the reaction H2O* + Cl* → HCl* + OH* on Rh(211) precovered with 5.6 Cl per nm², 1.07 nm² cell
functional: optB88-vdW//rev-vdW-DF2
remark: not checked against measurements
reaction energy (each species adsorbed separately): 0.91 eV

hydroxylated monoclinic HfO2(-111), with 2.3 terminal OH and 2.3 bridging OH per nm², reaction O-H* + WCl5 → O-WCl4* + HCl (first ligand exchange), 1.31 nm² cell
functional: r2SCAN+rVV10
remark: not checked against measurements
reaction energy (from the separated reactants to the separated products): -2.35 eV
reaction energy (from the separated reactants to the adsorbed products, before desorption): -3.05 eV
desorption energy of the gaseous product: 0.70 eV

the reaction Co(Cp)* → Co(cyclo[CCHCHCHCH])* + H* on Co/Si-terminated CoSi2(110)
functional: rev-vdW-DF2
remark: this method puts whole depositions too far uphill
reaction energy (each species adsorbed separately): 0.21 eV

H-terminated Ge(100)-(2×1) (one H per dimer atom), etch step F2(g) → F (on a further Ge and a further Ge) + F (on the site's neighbour Ge), with the surface's Ge-Ge parted (the first reaction of F2 near the Ge-Ge back bond of (*Ge)2(*GeH)GeF), in-plane cell area of 1.28 nm²
functional: RPBE//r2SCAN+rVV10
remark: not checked against measurements
reaction energy (from the separated reactants to the product): -4.02 eV

reaction Mo(cyclo[CCHCHCHCH])* → Mo* + cyclo[CCHCHCHCH]* on Mo/N-terminated β-Mo2N(001)
functional: RPBE//rev-vdW-DF2
remark: this method puts whole depositions too far uphill
reaction energy (each species adsorbed separately): 1.02 eV

Si(111), with one H on each top Si atom, etch step (*Si)2SiI2 + I(g) → (*Si)SiI3 + *Si• (I• breaking the Si-Si back bond; once the site has reacted with 1 HI), 1.15 nm² cell
functional: r2SCAN+rVV10
remark: not checked against measurements; the path was followed in a higher electronic state; without the halogen atom's spin-orbit coupling
reaction energy (from the separated reactants to the product): -0.41 eV

the reaction AlH(CH3)2* → AlH(CH3)* + CH3* on Al/Ni-terminated NiAl(110) precovered with 2.4 (Cp) per nm², 1.64 nm² cell
functional: r2SCAN+rVV10//rev-vdW-DF2
remark: this method puts whole depositions too far uphill; the layer rearranges into a higher form than its reference, and a lower one may exist; the search may have missed a lower arrangement of the layer
reaction energy (each species adsorbed separately): 0.26 eV

α-cristobalite SiO2(101) at a hydroxyl coverage of 4.9 nm⁻² (one OH per silanol Si), reaction O-GaMe2* + OH → O-GaMe(CH2)* + H2O (hydrogen abstraction by a radical; following O-H* + GaMe3 → O-GaMe2* + CH4; the grafted Ga is bonded to one O and one OH of the surface), simulation cell of area 1.63 nm²
functional: HSE06-D3(BJ)//r2SCAN+rVV10
remark: not checked against measurements
reaction energy (from the separated reactants to the separated products): -0.71 eV
reaction energy (from the separated reactants to the adsorbed products, before desorption): -0.92 eV
desorption energy of the gaseous product: 0.21 eV

the reaction HCOOH* → COOH* + H* on Mo(110) precovered with 1.8 CH2CHCHCH2 per nm², 1.12 nm² cell
functional: rev-vdW-DF2
remark: not checked against measurements; the layer has a lower arrangement that the search missed
reaction energy (each species adsorbed separately): -0.67 eV

SiH4* dissociation to SiH3* + H* on the Co/Si termination of CoSi(100), EtCp-precovered at 1.9 nm⁻², A = 1.56 nm²
functional: RPBE//rev-vdW-DF2
remark: not checked against measurements; it may split as it lands
reaction energy (each species adsorbed separately): -0.16 eV

the reaction SiIOCH(CH2N(CH3)2)(CH3)* → dmap* + SiI* on Ni/Si-terminated NiSi(010) (axes b < a < c), dmap: 1-dimethylamino-2-propoxide
functional: r2SCAN+rVV10//rev-vdW-DF2
remark: not checked against measurements
reaction energy (each species adsorbed separately): -0.32 eV

unpassivated Ta(110) surface, reaction Cl* + H* → HCl (ligand's removal by adsorbed hydrogen; following HCl → Cl* + H*), surface supercell of 1.23 nm²
functional: rev-vdW-DF2//r2SCAN+rVV10
remark: not checked against measurements
reaction energy (to the separated products): 3.46 eV

bond cleavage in adsorbed SiH2N(CH3)2 yielding SiHN(CH3)2* + H* on the Mo/Si termination of tetragonal MoSi2(110)
functional: RPBE//rev-vdW-DF2
remark: not checked against measurements
reaction energy (each species adsorbed separately): 0.02 eV

bond-breaking step CH3OH* → CH3O* + hydrogen adatom on ruthenium (0001) with a preadsorbed CO density of 5.9 nm⁻², A = 1.02 nm²
functional: rev-vdW-DF2
remark: not checked against measurements
reaction energy (each species adsorbed separately): -0.52 eV

the reaction WO(C6H6)* → WO* + C6H6* on W(110)
functional: optB88-vdW//rev-vdW-DF2
remark: this method puts whole depositions too far uphill; an adsorbate's ring lies on the surface, and has nearly left its metal
reaction energy (each species adsorbed separately): 0.49 eV

surface reaction AlFI2* → AlI2* + F* on aluminum-terminated D023-ZrAl3(110)
functional: r2SCAN+rVV10//rev-vdW-DF2
remark: this method puts whole depositions too far uphill
reaction energy (each species adsorbed separately): 0.24 eV